First-principles data

zinc-blende ZnS, uniaxial strain ε = +3% along [110] | WC | E(ε) − E(0): 4.803 meV per atom | axial stress under uniaxial loading (tensile positive): 2.568 GPa
YHfTaO6 (space group P42nm) | DD-r2SCANH | computed direct gap Eg,dir: 5.968 eV